DFT results

According to r²SCAN, Nb2SiO5 in No. 43 has a maximum local magnetic moment of 0.68 μ_B, a saturation magnetisation μ_0M_s of 0.00 T and an energy advantage of parallel spin alignment over the best alternative arrangement of -32 meV per magnetic atom.
At the r²SCAN level, LaAu2InO4 in P-3 shows an E_form of -1.7 eV per atom.
According to r²SCAN+U, Sr2MoO4 in No. 139 has a maximum local magnetic moment of 1.02 μ_B, a saturation magnetisation μ_0M_s of 0.00 T and an energy advantage of parallel spin alignment over the best alternative arrangement of -91 meV per magnetic atom.
At the r²SCAN+U level, NiB2O4 in No. 15 shows a computed band-gap energy of 3.8 eV.
At the r²SCAN level, CoVWN4 in No. 156 shows a maximum local magnetic moment of 1.14 μ_B, a saturation magnetisation μ_0M_s of 0.00 T and an energy advantage of parallel spin alignment over the best alternative arrangement of -169 meV per magnetic atom.
According to r²SCAN+rVV10, NiAuTe in P1 has a net magnetization of 0.0 μB per atom.
According to HSE, corundum-type Mg4Nb2O9 has a computed smallest direct gap of 5.27 eV.
At the r²SCAN+U level, Cu3O4 in No. 14 shows a bulk modulus K of 102 GPa.
At the r²SCAN level, Mn3IrSi in P213 (remark: the magnetic order is undecided) shows a net magnetization of 0.7 μB per atom.
According to r²SCAN, Hf2VN4 in No. 194 (remark: the magnetic order is undecided) has a maximum local magnetic moment of 0.79 μ_B, a saturation magnetisation μ_0M_s of 0.13 T and an energy advantage of parallel spin alignment over the best alternative arrangement of 0.0 meV per magnetic atom.
At the r²SCAN level, Mg3Ti5N4 in P63/mmc shows an average volume per atom of 13 Å³ per atom.
According to r²SCAN, a (0 1 0)-oriented surface of K3MgHf2Ti2Te10 in No. 2 has a surface formation energy of 0.2 J/m^2.
According to HSE, Lu2ScCr6N9 in R-3 has a volumetric mass density of 7.66 g/cm³ and an energy relative to competing phases of 65 meV atom⁻¹.
According to r²SCAN, Ba3LaCuAs4 in No. 6 has an average volume per atom of 32 Å³ per atom.
At the r²SCAN+rVV10 level, Pd2S in No. 53 shows an E_form of -0.3 eV per atom.
At the HSE level, AgGaS2 in No. 227 shows a computed smallest direct gap of 0.64 eV. Experimentally, AgGaS2 (I-42d) has a band gap of 2.64 eV (300 K, direct, absorption).
At the r²SCAN+U+rVV10 level, CoHfSnO6 in No. 182 shows a maximum local magnetic moment of 0.92 μ_B, a saturation magnetisation μ_0M_s of 0.00 T and an energy advantage of parallel spin alignment over the best alternative arrangement of -2 meV per magnetic atom.
According to r²SCAN, Ti4O in No. 64 has a shear modulus of elasticity of 61.7 GPa and an E-modulus of 163 GPa.
According to r²SCAN, Y2Co3Ru in No. 166 (treated as non-magnetic) has a volumetric mass density of 8.18 g/cm³, a cohesive energy of 4.81 eV per atom and a Fermi-level density of states of 1.204 per eV per atom.
According to r²SCAN, ReFePt2 in No. 139 (remark: the magnetic order is undecided) has a maximum local magnetic moment of 3.03 μ_B, a saturation magnetisation μ_0M_s of 0.54 T, a magnitude of the spin polarization at the Fermi level of 11 % and an energy advantage of parallel spin alignment over the best alternative arrangement of 7 meV per magnetic atom.
According to r²SCAN+U, Gd2Mn2O7 in Cmc21 (remark: the magnetic order is undecided) has a net magnetization of 1.8 μB per atom.
At the r²SCAN level, LaScN2 in No. 12 shows a net magnetization of 0.0 μB per atom.
At the r²SCAN level, TiTa4B6 in No. 65 shows a volumetric mass density of 12.02 g/cm³, an energy relative to competing phases of 12 meV atom⁻¹, a cohesive energy of 7.63 eV per atom and a Fermi-level density of states of 0.18 per eV per atom.
At the r²SCAN level, Na4WSe4S in No. 33 shows an E_form of -1.0 eV per atom.
At the r²SCAN level, Fe3Sb in P63/mmc shows a bulk modulus K of 116 GPa.
At the r²SCAN+U level, TiV2O4 in No. 74 shows an E_form of -2.7 eV per atom.
At the r²SCAN+rVV10 level, Zn2ZrS4 in R-3m shows a computed band-gap energy of 1.2 eV.
According to r²SCAN+rVV10, CoGa2Se3 in C2/m has a volumetric mass density of 5.50 g/cm³, an energy relative to competing phases of 210 meV atom⁻¹, a cohesive energy of 3.56 eV per atom and a Fermi-level density of states of 0.37 per eV per atom.
According to r²SCAN, TiWB2 in Pmc21 has a shear modulus of elasticity of 238 GPa and an E-modulus of 561 GPa.
At the derived from diffusion Monte Carlo on cohesion (with LDA's fixed nodes) and from the RPA on formation and cohesion (on r²SCAN's orbitals) level, B24C3O2 in No. 8 shows a cohesive-energy deficit in the random-phase approximation (RPA) of 0.42 eV per atom.
According to a fit to the RPA's screening (on r²SCAN's bands), CdGaTe2I in Cm has a screening wavenumber of 1.14 Å⁻¹.
At the r²SCAN level, AlPO4 in F222 shows a volumetric mass density of 2.21 g/cm³ and a cohesive energy of 5.65 eV per atom. Experiment gives AlPO4 (berlinite, P3121) a density of 2.64 g/cm³.